Computed values

interstitial F in amorphous In-Ga-Zn oxide (In:Ga:Zn = 3:1:2), mean over sites by r²SCAN + transition-state theory (remark: a learned potential made the glass; not checked against measurements; a lower hop is often missed; one hop doesn't show how mobile it is) → log10 of the lowest-barrier hop's rate per second (charge -1, F moves to another place, at 100 °C) -0.9, log10 of the lowest-barrier hop's rate per second (charge -1, F moves to another place, at 250 °C) 3.1, log10 of the lowest-barrier hop's rate per second (charge -1, F moves to another place, at 400 °C) 5.3
Cl on O's site in amorphous Ga-Zn oxide (Ga:Zn = 1:2), mean over sites by HISS + transition-state theory with r²SCAN prefactors (remark: a learned potential made the glass; not checked against measurements; a lower hop is often missed; one hop doesn't show how mobile it is) → log10 of the lowest-barrier hop's rate per second (charge +1, Cl moves to another place, at 100 °C) -14.2, log10 of the lowest-barrier hop's rate per second (charge +1, Cl moves to another place, at 250 °C) -6.3, log10 of the lowest-barrier hop's rate per second (charge +1, Cl moves to another place, at 400 °C) -1.9
O vacancy containing two H atoms in an a-InGaZnO4 model cooled at 270 K/ps, mean over sites by HSE06 + transition-state theory with r²SCAN prefactors (remark: a learned potential made the glass; not checked against measurements; in r2SCAN it would probably ionise first at some sites) → log10 of the lowest-barrier hop's rate per second (charge 0, H moves among the metals, at 100 °C) 0.5
H interstitial defect in amorphous SnO2, mean over sites by HSE06 + transition-state theory with r²SCAN prefactors (remark: a learned potential made the glass; not checked against measurements; only 6 of 18 sites gave a value; in r2SCAN it would probably ionise first at some sites) → log10 of the lowest-barrier hop's rate per second (charge -1, H moves among the metals, at 100 °C) 2.0, log10 of the lowest-barrier hop's rate per second (charge -1, H moves among the metals, at 250 °C) 5.1, log10 of the lowest-barrier hop's rate per second (charge -1, H moves among the metals, at 400 °C) 6.8
O vacancy holding one H in amorphous In-Al oxide (In:Al = 2:1), mean over sites by DD-PBE0 + transition-state theory with r²SCAN prefactors (remark: a learned potential made the glass; not checked against measurements) → log10 of the lowest-barrier hop's rate per second (charge +1, from H on metal to a hydroxyl, at 100 °C) -1.0, log10 of the lowest-barrier hop's rate per second (charge +1, from H on metal to a hydroxyl, at 250 °C) 3.1, log10 of the lowest-barrier hop's rate per second (charge +1, from H on metal to a hydroxyl, at 400 °C) 5.4
O interstitial defect in amorphous In2O3, mean over sites by HSE06 + transition-state theory with r²SCAN prefactors (remark: a learned potential made the glass; not checked against measurements; it may sooner change its charge at most sites; a lower hop is often missed) → log10 of the lowest-barrier hop's rate per second (charge 0, the O-O bond passes to another pair of O, at 100 °C) -5.2, log10 of the lowest-barrier hop's rate per second (charge 0, the O-O bond passes to another pair of O, at 250 °C) 0.0, log10 of the lowest-barrier hop's rate per second (charge 0, the O-O bond passes to another pair of O, at 400 °C) 2.9
F interstitial in 5:1:3 (In:Ga:Zn) amorphous In-Ga-Zn oxide, mean over sites by HISS + transition-state theory with r²SCAN prefactors (remark: a learned potential made the glass; not checked against measurements; a lower hop is often missed; one hop doesn't show how mobile it is) → log10 of the lowest-barrier hop's rate per second (charge -1, F moves to another place, at 100 °C) -1.3, log10 of the lowest-barrier hop's rate per second (charge -1, F moves to another place, at 250 °C) 2.8, log10 of the lowest-barrier hop's rate per second (charge -1, F moves to another place, at 400 °C) 5.1
interstitial H in amorphous In-Ga-Sn oxide (In:Ga:Sn = 4:1:1), mean over sites by DD-PBE0 + transition-state theory with r²SCAN prefactors (remark: a learned potential made the glass; not checked against measurements; in r2SCAN it would probably ionise first at most sites) → log10 of the lowest-barrier hop's rate per second (charge -1, H moves among the metals, at 100 °C) 2.1, log10 of the lowest-barrier hop's rate per second (charge -1, H moves among the metals, at 250 °C) 5.3, log10 of the lowest-barrier hop's rate per second (charge -1, H moves among the metals, at 400 °C) 7.0
substitutional hydrogen on an oxygen site, H_O, in amorphous indium gallium zinc oxide (In:Ga:Zn = 3:2:1), mean over sites by DD-PBE0 + transition-state theory with r²SCAN prefactors (remark: a learned potential made the glass; not checked against measurements; in r2SCAN it would probably ionise first at some sites; leaves out hops that are too fast for the theory, which lowers the mean) → log10 of the lowest-barrier hop's rate per second (charge +1, H moves among the metals, at 400 °C) 1.3
hydrogen interstitial defect in a-In-Nb-O, In/Nb = 5/1, mean over sites by DD-PBE0 + transition-state theory with r²SCAN prefactors (remark: a learned potential made the glass; not checked against measurements) → log10 of the lowest-barrier hop's rate per second (charge +1, the proton moves to another O, at 100 °C) 5.2, log10 of the lowest-barrier hop's rate per second (charge +1, the proton moves to another O, at 250 °C) 7.4, log10 of the lowest-barrier hop's rate per second (charge +1, the proton moves to another O, at 400 °C) 8.6
interstitial O in amorphous In-Ga oxide (In:Ga = 1:5), mean over sites by HSE06 + transition-state theory with r²SCAN prefactors (remark: a learned potential made the glass; not checked against measurements; it may sooner change its charge at most sites; a lower hop is often missed) → log10 of the lowest-barrier hop's rate per second (charge 0, the O-O bond passes to another pair of O, at 100 °C) -5.7, log10 of the lowest-barrier hop's rate per second (charge 0, the O-O bond passes to another pair of O, at 250 °C) -0.3, log10 of the lowest-barrier hop's rate per second (charge 0, the O-O bond passes to another pair of O, at 400 °C) 2.7
an interstitial N2 molecule in amorphous In-Ga oxide (In:Ga = 2:1), mean over sites beside voids by HSE06 + transition-state theory with r²SCAN prefactors (remark: a learned potential made the glass; not checked against measurements; a lower hop is often missed; one hop doesn't show how mobile it is) → log10 of the lowest-barrier hop's rate per second (charge 0, N2 moves to another place, at 100 °C) -17.0, log10 of the lowest-barrier hop's rate per second (charge 0, N2 moves to another place, at 250 °C) -8.5, log10 of the lowest-barrier hop's rate per second (charge 0, N2 moves to another place, at 400 °C) -3.9
an O vacancy holding one H in amorphous In-Sn oxide (In:Sn = 5:1), mean over sites by HSE06 (relaxed in HSE06) + transition-state theory with r²SCAN prefactors (remark: a learned potential made the glass; not checked against measurements; in r2SCAN it would probably ionise first at some sites) → log10 of the lowest-barrier hop's rate per second (charge +1, from H on metal to a hydroxyl, at 100 °C) -1.5, log10 of the lowest-barrier hop's rate per second (charge +1, from H on metal to a hydroxyl, at 250 °C) 2.7, log10 of the lowest-barrier hop's rate per second (charge +1, from H on metal to a hydroxyl, at 400 °C) 5.1
interstitially incorporated H in amorphous In–Ga–Sn–Zn–O (atomic ratio In:Ga:Sn:Zn = 2:1:1:2), mean over sites by DD-PBE0 + transition-state theory with r²SCAN prefactors (remark: a learned potential made the glass; not checked against measurements) → log10 of the lowest-barrier hop's rate per second (charge +1, the proton moves to another O, at 100 °C) 4.2, log10 of the lowest-barrier hop's rate per second (charge +1, the proton moves to another O, at 250 °C) 6.7, log10 of the lowest-barrier hop's rate per second (charge +1, the proton moves to another O, at 400 °C) 8.2
interstitial H in amorphous In-Sn-Zn oxide (In:Sn:Zn = 4:1:1), mean over sites by DD-PBE0 + transition-state theory with r²SCAN prefactors (remark: a learned potential made the glass; not checked against measurements) → log10 of the lowest-barrier hop's rate per second (charge +1, the proton moves to another O, at 100 °C) 6.3, log10 of the lowest-barrier hop's rate per second (charge +1, the proton moves to another O, at 250 °C) 8.2
O vacancy holding one H in amorphous In-Ti oxide (In:Ti = 5:1), mean over sites by HSE06 + transition-state theory with r²SCAN prefactors (remark: a learned potential made the glass; not checked against measurements; in r2SCAN it would probably ionise first at some sites) → log10 of the lowest-barrier hop's rate per second (charge +1, from H on metal to a hydroxyl, at 100 °C) -0.8, log10 of the lowest-barrier hop's rate per second (charge +1, from H on metal to a hydroxyl, at 250 °C) 3.2, log10 of the lowest-barrier hop's rate per second (charge +1, from H on metal to a hydroxyl, at 400 °C) 5.4
interstitial Cl in amorphous In-Ga-Zn oxide (In:Ga:Zn = 2:1:2), mean over sites by HISS + transition-state theory with r²SCAN prefactors (remark: a learned potential made the glass; not checked against measurements; a lower hop is often missed; one hop doesn't show how mobile it is) → log10 of the lowest-barrier hop's rate per second (charge -1, Cl moves to another place, at 100 °C) -6.5, log10 of the lowest-barrier hop's rate per second (charge -1, Cl moves to another place, at 250 °C) -0.9, log10 of the lowest-barrier hop's rate per second (charge -1, Cl moves to another place, at 400 °C) 2.3
hydrogen interstitial defect in a-Sn-Zn-O, Sn/Zn = 1/2, mean over sites by HSE06 + transition-state theory with r²SCAN prefactors (remark: a learned potential made the glass; not checked against measurements; leaves out hops that are too fast for the theory, which lowers the mean) → log10 of the lowest-barrier hop's rate per second (charge +1, the proton moves to another O, at 100 °C) 5.6, log10 of the lowest-barrier hop's rate per second (charge +1, the proton moves to another O, at 250 °C) 7.8, log10 of the lowest-barrier hop's rate per second (charge +1, the proton moves to another O, at 400 °C) 8.8
interstitial O in amorphous In-Ga-Zn oxide (In:Ga:Zn = 2:1:3), mean over sites by HSE06 + transition-state theory with r²SCAN prefactors (remark: a learned potential made the glass; not checked against measurements; it may sooner change its charge at most sites; a lower hop is often missed) → log10 of the lowest-barrier hop's rate per second (charge 0, the O-O bond passes to another pair of O, at 100 °C) -6.9, log10 of the lowest-barrier hop's rate per second (charge 0, the O-O bond passes to another pair of O, at 250 °C) -1.1, log10 of the lowest-barrier hop's rate per second (charge 0, the O-O bond passes to another pair of O, at 400 °C) 2.1
oxygen vacancy in amorphous Al–Sn–Zn–O (Al:Sn:Zn = 1:2:4), mean over sites by HISS + transition-state theory with r²SCAN prefactors (remark: a learned potential made the glass; not checked against measurements) → log10 of the lowest-barrier hop's rate per second (charge +2, the vacancy moves, at 100 °C) 2.8, log10 of the lowest-barrier hop's rate per second (charge +2, the vacancy moves, at 250 °C) 5.8, log10 of the lowest-barrier hop's rate per second (charge +2, the vacancy moves, at 400 °C) 7.4
H2 interstitial in amorphous Ga-Zn oxide with a cation ratio of Ga:Zn = 1:5, mean over sites beside voids by HSE06 + transition-state theory with r²SCAN prefactors (remark: a learned potential made the glass; not checked against measurements) → log10 of the lowest-barrier hop's rate per second (charge 0, H2 moves to another place, at 100 °C) 0.3, log10 of the lowest-barrier hop's rate per second (charge 0, H2 moves to another place, at 250 °C) 3.7, log10 of the lowest-barrier hop's rate per second (charge 0, H2 moves to another place, at 400 °C) 5.6
interstitial O in amorphous In-Ga-Zn oxide (In:Ga:Zn = 1:1:2), mean over sites by HSE06 (relaxed in HSE06) + transition-state theory with r²SCAN prefactors (remark: a learned potential made the glass; not checked against measurements; it may sooner change its charge at most sites; a lower hop is often missed) → log10 of the lowest-barrier hop's rate per second (charge 0, the O-O bond passes to another pair of O, at 100 °C) -6.1, log10 of the lowest-barrier hop's rate per second (charge 0, the O-O bond passes to another pair of O, at 250 °C) -0.6, log10 of the lowest-barrier hop's rate per second (charge 0, the O-O bond passes to another pair of O, at 400 °C) 2.5
oxygen interstitial defect in a-In-Zn-O, In/Zn = 1/2, mean over sites by DD-PBE0 + transition-state theory with r²SCAN prefactors (remark: a learned potential made the glass; not checked against measurements; it may sooner change its charge at most sites; a lower hop is often missed) → log10 of the lowest-barrier hop's rate per second (charge 0, the O-O bond passes to another pair of O, at 100 °C) -6.4, log10 of the lowest-barrier hop's rate per second (charge 0, the O-O bond passes to another pair of O, at 250 °C) -0.7, log10 of the lowest-barrier hop's rate per second (charge 0, the O-O bond passes to another pair of O, at 400 °C) 2.5
Cl on O's site in amorphous In-Ga-Zn oxide (In:Ga:Zn = 1:1:4), mean over sites by HSE06 (relaxed in HSE06) + transition-state theory with r²SCAN prefactors (remark: a learned potential made the glass; not checked against measurements; a lower hop is often missed; one hop doesn't show how mobile it is) → log10 of the lowest-barrier hop's rate per second (charge +1, Cl moves to another place, at 100 °C) -5.3, log10 of the lowest-barrier hop's rate per second (charge +1, Cl moves to another place, at 250 °C) -0.1, log10 of the lowest-barrier hop's rate per second (charge +1, Cl moves to another place, at 400 °C) 2.8